Simulation summary

| Formula | Space group | System | Theory | Remark | Result |
|---|---|---|---|---|---|
| amorphous Si40O40N18C10H14 cell representing SiOCN with 11 at.% H | - | one He atom, at one cell's bottleneck, in a ring of 8 Si, 1 C, 2 N and 5 O atoms, centred 2.13 Å from the nearest atom of the undisturbed glass, closest contact He to H 2.19 Å, at the transition state | r2SCAN+rVV10 | the glass is a bond-switching model | highest harmonic vibrational wavenumber of the guest in the rigid glass 230 cm⁻¹; harmonic vibrational frequency of the guest's 2nd highest mode with the glass atoms frozen 220 cm⁻¹ |
| ZrSiO4 | I41/amd | As on O's site | DD-RSH-CAM | this method missed its lab check on levels | ZPL position for hole capture by a center of charge -1 5.21 eV; E_rel (h⁺ capture at q = -1) 0.96 eV; mean energy of the phonons coupled to hole capture by a centre of charge -1 73 meV; Huang–Rhys factor S (lower bound, hole capture, q = -1) 13.2; classical barrier for nonradiative hole capture in charge state -1 4.69 eV; photoluminescence peak energy for radiative recombination of a valence-band hole with the defect in charge state -1 4.25 eV |
| BN | #216 | F_i defect, 1E20 defects/cc, defect charge -1, free-carrier scattering off | r2SCAN + T-matrix and Boltzmann transport | this method missed its lab check on dopants that give free carriers; the defect's scattering is probably a little low | phononic thermal conductivity k_ph at 200 K 639 W/(m K); phononic thermal conductivity k_ph at 400 K 274 W/(m K); phononic thermal conductivity k_ph at 600 K 222 W/(m K) |
| isolated neutral Zn–Te atom pair | - | spin treatment: unrestricted, state: lowest found | scalar-relativistic Hartree-Fock | unlike r2SCAN's | net number of unpaired spins at a separation of 0.4 Å 2; net number of unpaired spins at a separation of 0.45 Å 2; net number of unpaired spins at a separation of 2.2 Å 2; net number of unpaired spins at a separation of 2.4 Å 2 |